formula  symmetry  system  method  remark  result
HfZr2Ti2N5  I4mm  (110) surface, 4.4 Å film  HSE06  -  near-Fermi-level density of states (DOS, window half-width ≈ 0.2 eV) 0.413 states/eV per atom
(101) Zr4AuAs surface  P4/mcc, no. 124  4.2 Å film  PBEsol  -  near-Fermi-level density of states (DOS, window half-width ≈ 0.2 eV) 1.121 states/eV per atom
Ga3NPSb  Imm2, no. 44  -  HSE03  -  near-Fermi-level density of states (DOS, window half-width ≈ 0.2 eV) 0.162 states/eV per atom
(010) Au6In3Sb2 surface  P21/c, no. 14  11.3 Å film  LDA  doubtful  near-Fermi-level density of states (DOS, window half-width ≈ 0.2 eV) 0.312 states/eV per atom
(100) SrCuRhSb2 surface  P4/nmm, no. 129  9.1 Å film  r²SCAN  -  near-Fermi-level density of states (DOS, window half-width ≈ 0.2 eV) 0.459 states/eV per atom
Ag2Cu3  P4/mmm, no. 123  -  r²SCAN  -  near-Fermi-level density of states (DOS, window half-width ≈ 0.2 eV) 0.289 states/eV per atom
HfCo6Zn5  -  (010) surface slab, about 12 Å thick ({110} on the underlying cubic axes), with Hg for the outermost Zn  r²SCAN  -  near-Fermi-level density of states (DOS, window half-width ≈ 0.2 eV) 0.678 states/eV per atom; spin polarisation near the Fermi level -41.71 %; largest on-site spin moment 1.602 μ_B
Y3Rh2In  P4/mmm  -  vdW-DF2  -  near-Fermi-level density of states (DOS, window half-width ≈ 0.2 eV) 0.573 states/eV per atom
(110) ScTiNi2 surface  P4/mmm, no. 123  6.4 Å film  HSE06  -  near-Fermi-level density of states (DOS, window half-width ≈ 0.2 eV) 0.470 states/eV per atom
(110) MgAgCuIn surface  F-43m, no. 216  9.2 Å film  HSE06  doubtful  near-Fermi-level density of states (DOS, window half-width ≈ 0.2 eV) 0.285 states/eV per atom
(110) TiRhCu surface  I4mm, no. 107  6.7 Å film  PBEsol  -  near-Fermi-level density of states (DOS, window half-width ≈ 0.2 eV) 0.861 states/eV per atom
(010) AuAg3 surface  C2/m, no. 12  5.7 Å film  r²SCAN  -  near-Fermi-level density of states (DOS, window half-width ≈ 0.2 eV) 0.316 states/eV per atom
Sc2Pd2Ge  C2/c, no. 15  -  r2SCAN+D3(BJ)+SOC  -  near-Fermi-level density of states (DOS, window half-width ≈ 0.2 eV) 0.450 states/eV per atom
BaCuBi  I41md, no. 109  -  WC  -  near-Fermi-level density of states (DOS, window half-width ≈ 0.2 eV) 0.115 states/eV per atom
Ti2MoAu  Fm-3m, no. 225  -  PBEsol  -  near-Fermi-level density of states (DOS, window half-width ≈ 0.2 eV) 0.948 states/eV per atom; average electron speed at the Fermi level 3.139 10⁵ m/s; Hill shear modulus 64.29 GPa; aggregate Young's modulus Y (VRH) 172.8 GPa; C11 257.5 GPa; C12 148.1 GPa
(101) Sr5AgZn4 surface  P4/mmm, no. 123  7.5 Å film  HISS  -  near-Fermi-level density of states (DOS, window half-width ≈ 0.2 eV) 0.678 states/eV per atom
Cr5Al  P4/mmm, no. 123  -  PBEsol  doubtful  near-Fermi-level density of states (DOS, window half-width ≈ 0.2 eV) 0.530 states/eV per atom; spin polarisation near the Fermi level -11.64 %; largest on-site spin moment 1.416 μ_B
Cs2NbCl4I2  I4/mmm  (100) surface, 7.7 Å film  PBEsol  -  near-Fermi-level density of states (DOS, window half-width ≈ 0.2 eV) 1.212 states/eV per atom
(001) NiBi2O6 surface  P42/mnm, no. 136  19.5 Å film  PBEsol  -  near-Fermi-level density of states (DOS, window half-width ≈ 0.2 eV) 0.402 states/eV per atom; spin polarisation near the Fermi level 0.07 %
(110) Ca3Ag2Zn surface  P4/mmm, no. 123  5.1 Å film  HSE06  -  near-Fermi-level density of states (DOS, window half-width ≈ 0.2 eV) 0.640 states/eV per atom
PdAg  P-6m2  (11-20) surface, 5.6 Å film  r²SCAN  -  near-Fermi-level density of states (DOS, window half-width ≈ 0.2 eV) 0.633 states/eV per atom
(10-10) BaNiGe2 surface  R-3m, no. 166  11.7 Å film  PBEsol  -  near-Fermi-level density of states (DOS, window half-width ≈ 0.2 eV) 0.466 states/eV per atom
(11-20) ordered AlP0.5As0.5 surface  R-3m, no. 166  5.4 Å film  r²SCAN  -  near-Fermi-level density of states (DOS, window half-width ≈ 0.2 eV) 0.263 states/eV per atom
(001) SrBiAs surface  Cmcm, no. 63  10.8 Å film  HSE06  doubtful  near-Fermi-level density of states (DOS, window half-width ≈ 0.2 eV) 0.425 states/eV per atom